First-principles data

Within r2SCAN, Ti3NbC2As2 [P3m1, No. 156] is found to have an interband ε_2 at 0.5 eV of 60, an interband ε_2 at 0.75 eV of 37, an interband ε_2 at 1 eV of 30, an interband ε_2 at 1.25 eV of 28, an interband ε_2 at 1.5 eV of 25 and an interband ε_2 at 2 eV of 17.
the rubidium sodium cerium fluoride Rb2NaCeF6 [I4/m, No. 87] was studied in HSE06, where its size of the largest magnetic moment inside any cerium atomic sphere equals 0.93 Bohr magnetons.
the rubidium tin chloride Rb2SnCl6 [Fm-3m, No. 225] was studied in r2SCAN+rVV10 shifted to the HSE06 gap, where its photon energy at which the direct absorption coefficient reaches 10 μm⁻¹ equals 5.04 eV, its direct optical absorption coefficient α at λ = 589 nm equals 0.00 per μm and its theoretical maximum power conversion efficiency of a 0.5 μm thick solar cell from direct absorption equals 0.0 %.
Cs2CaMgAs2 [Ibam] was studied in r2SCAN+rVV10 shifted to the HSE06 gap, where its zero-frequency electronic refractive index equals 2.47, its electronic dielectric constant equals 6.09, its refractive index at 589 nm equals 2.77, its long-wavelength birefringence equals 0.036, its birefringence at a wavelength of 589 nm equals 0.075 and its photon energy at which the direct absorption coefficient reaches 1 μm⁻¹ equals 2.46 eV.
La2ZnTi2O8 [P-4m2] was studied in r2SCAN, where its nearest-neighbour bond length d(Ti–O) equals 1.79 angstrom, its nearest-neighbour bond length d(Zn–O) equals 2.02 angstrom and its nearest-neighbour bond length d(La–O) equals 2.41 angstrom.
Within r2SCAN with spin–orbit coupling, the francium barium chloride Fr6BaCl8 [Fm-3m, No. 225] is found to have a VB spin splitting of 0.00 meV, a valence-band spin-splitting strength α_v of 0.00 eV Å, a CB spin splitting of 0.00 meV and a conduction band spin splitting parameter α_c of 0.00 eV Å.
Within r2SCAN, the Cu-Au-Sn compound Cu4Au4Sn [I4/m, No. 87] is found to have a bulk modulus B of 121 GPa.
AgVF5 [C2/c] was studied in r2SCAN+U, where its electron effective mass along [010] equals 7.8 mₑ and its electron effective mass along c equals 13 mₑ.
Within r2SCAN, the lithium gallium vanadium oxide Li2Ga3VO8 [P1, No. 1] is found to have a V/N of 12.9 Å³/atom.
Within r2SCAN, Ti2Pt2In [P42/mnm] is found to have a density of states at the Fermi level of 0.61 per eV per atom.
the lanthanum ruthenium boride La2Ru7B8 [P4_2/m, No. 84] was studied in r2SCAN, where its density of states at the Fermi level equals 0.11 per eV per atom.
Cs2Cu(CO3)2 [Fdd2] was studied in HSE06, where its size of the largest magnetic moment inside any copper atomic sphere equals 0.74 Bohr magnetons.
Within r2SCAN+rVV10, C12H7CuN6O2 [P2_1, No. 4] is found to have a ratio of bulk to shear moduli (K/G) of 2.40, a longitudinal acoustic velocity of 3.85 km s⁻¹, a shear-wave speed c_s of 1.99 km s⁻¹, an average sound velocity of 2.23 km s⁻¹, a Θ_D of 295 K and a κ_ph,min of 0.86 W/mK.
Within r2SCAN+U, Ca2CoSbO6 [P2_1/m, No. 11] is found to have a largest magnetic moment from the spin density integrated over an atomic sphere of 2.97 Bohr magnetons and an energy change from the most favourable altermagnetic order to the most favourable competing order of -4.5 meV per magnetic atom.
the Mo-Pd-Au compound MoPd2Au [R-3m, No. 166] was studied in r2SCAN, where its calculated VBM–CBM gap equals 0.00 eV.
CsBeAsO4 [Pna2_1, No. 33] was studied in HSE06, where its calculated smallest valence-to-conduction band separation at the same k-point equals 6.16 eV and its calculated E_gap with SO coupling equals 6.16 eV.
KScP2S6 [Fdd2, No. 43] was studied in HSE06, where its calculated smallest valence-to-conduction band separation at the same k-point equals 3.81 eV and its calculated E_gap with SO coupling equals 3.78 eV.
the strontium mercury aluminum bromide SrHgAl2Br8 [R-3, No. 148] was studied in HSE06, where its calculated smallest valence-to-conduction band separation at the same k-point equals 4.00 eV, its calculated E_gap with SO coupling equals 3.74 eV and its calculated lowest direct energy gap with spin–orbit effects equals 4.02 eV.
the Zr-Ni-Al compound Zr6NiAl2 [P-62m, No. 189] was studied in r2SCAN, where its abs. cross section per particle volume (small sphere in water, 400–700 nm) equals 15 μm²/μm³ and its abs. cross section per particle volume (small sphere in water, 700–1350 nm) equals 5.3 μm²/μm³.
Within HSE06, the calcium gallium sulfide CaGa2S4 [Cccm, No. 66] is found to have a calculated VBM–CBM gap of 3.78 eV. In the lab, CaGa2S4 (orthorhombic, Fddd) shows a band gap of 4.2 eV.
Within r2SCAN, the Sr-Rh-Ag compound Sr5RhAg2 [C2/c, No. 15] is found to have a plasma frequency of 1.97 eV, a Fermi velocity v_F (rms) of 2.94 ×10⁵ m/s, a resistivity–mean free path product (ρλ) of 39.9 ×10⁻¹⁶ Ω m², a minimum plasma frequency of 1.66 eV, a largest principal value of ω_p of 2.12 eV and a figure of merit ρλ along the optimal transport axis of 34.1 ×10⁻¹⁶ Ω m².
Within r2SCAN, ordered ZrTa0.5Nb0.5Ge [Immm, No. 71] (remark: metallic, and in good metals electrons carry most of the heat) is found to have a κ_e (Wiedemann–Franz, 300 K) of 41 W/mK, a ratio of bulk to shear moduli (K/G) of 2.13, a longitudinal acoustic velocity of 5.30 km s⁻¹, a shear-wave speed c_s of 2.85 km s⁻¹, an average sound velocity of 3.18 km s⁻¹, a Θ_D of 357 K and a κ_ph,min of 0.87 W/mK.
the Mg-Pb compound Mg2Pb [Pnma, No. 62] was studied in r2SCAN, where its average interband ε₂ between 800 and 2500 nm equals 19.
the Sr-Cu-Sn compound Sr2Cu2Sn [Immm, No. 71] was studied in r2SCAN, where its V/N equals 24.9 Å³/atom.